compound & symmetry & method & remark & result \\
\hline
tetragonal AgCuHgHfS4 & I-4 & PET-OMAD-S (machine-learned potential) & - & volume 22 Å³/atom \\
CsAlTe2 & Ama2 & WC & doubtful: it includes the strain energy of another functional's geometry & formation energy -0.8 eV atom⁻¹ \\